DFT results

Compound  Symmetry  Functional  Result
FeCo6NiPd  Cm  DFT (r2SCAN)  mean bond length at the Pd site for 12-fold coordination 2.578 angstrom; mean bond length at the Ni site for 12-fold coordination 2.523 angstrom
NiPd5InSn  Amm2  DFT (r2SCAN)  mean bond length at the Pd site for 12-fold coordination 2.802 angstrom
Ir6Pt4NiPd  P-1  DFT (r2SCAN)  mean bond length at the Pd site for 12-fold coordination 2.736 angstrom
Ti4Pd3Pt  Fmm2  DFT (r2SCAN)  mean bond length at the Pd site for 12-fold coordination 2.796 angstrom
Pd4Pt4Zn3  Cm  DFT (r2SCAN)  mean bond length at the Pd site for 12-fold coordination 2.752 angstrom; mean bond length at the Pt site for 12-fold coordination 2.751 angstrom